Simulation summary

| compound | symmetry | case | method | result |
|---|---|---|---|---|
| PoSbBr | P3m1 | sheet, 3 layers | r2SCAN+D3(BJ) | mean distance to the nearest neighbour 3.038 Å; height between the outermost atoms 16.75 Å; mean spacing of the layers 6.600 Å |
| Pb3Se2Sn2Te3(11-20) slab | R3m, No. 160 | 6.6 Å film | DFT-HSE06 | mean distance to the nearest neighbour 2.822 Å; distance between the film's outermost nuclei 4.647 Å; shortest distance between two atoms 2.528 Å |
| B2Tb | - | thin (11-20)-oriented layer, about 8 Å thick, with Sc for the outermost Tb | DFT-PBEsol | mean distance to the nearest neighbour 1.999 Å; height between the outermost atoms 6.285 Å; distance from a replaced site to the nearest atom of the rest of the film 2.593 Å |
| FePdSb4(001) slab | P21/c, No. 14 | 12.8 Å film | DFT-PBEsol | mean distance to the nearest neighbour 2.536 Å; distance between the film's outermost nuclei 10.47 Å; shortest distance between two atoms 2.422 Å |
| Hf2Ti2BiSb | I4mm | (100) surface, 5.9 Å film | DFT-r2SCAN | mean distance to the nearest neighbour 2.838 Å; distance between the film's outermost nuclei 4.520 Å; shortest distance between two atoms 2.634 Å |
| C2SeSnV4(11-20) slab | P-6m2, No. 187 | 7.7 Å film | DFT-r2SCAN | mean distance to the nearest neighbour 2.155 Å; distance between the film's outermost nuclei 7.613 Å; shortest distance between two atoms 1.929 Å |
| Ag2LaZn | - | thin (11-20)-oriented layer, about 11 Å thick (on the ordered crystal's own axes), with Cu for the outermost Ag | DFT-PBEsol | mean distance to the nearest neighbour 2.691 Å; height between the outermost atoms 8.941 Å; distance from a replaced site to the nearest atom of the rest of the film 2.465 Å |
| La2SeF2Cl2 | R-3m | sheet, 2 layers | HSE06+D3 | mean distance to the nearest neighbour 2.680 Å; height between the outermost atoms 18.08 Å; mean spacing of the layers 10.45 Å |